Ti₃MgN₄ (space group Pm3̄m) by r2SCAN → shear modulus 207 GPa, Young's modulus 495 GPa
HgRhHf₄ (space group P4/mmm) by r2SCAN → shear modulus 57 GPa, Young's modulus 150 GPa
AlZnAsSe (space group R3m) by r2SCAN+rVV10 → shear modulus 37 GPa, Young's modulus 95 GPa
AlGeSe₃ (space group P3̄1m) by r2SCAN+D4 → shear modulus 18 GPa, Young's modulus 46 GPa